Simulation summary

- Y2Pt3Pd3 (space group Pmmm), +3% (001) biaxial strain, out-of-plane dimension fixed: r2SCAN meta-GGA density of electronic states g(E) within roughly 0.2 eV on either side of the Fermi level 0.663 states/eV per atom, strain-induced change in total energy 30.39 meV atom⁻¹, mean in-plane stress (negative in compression) 8.671 GPa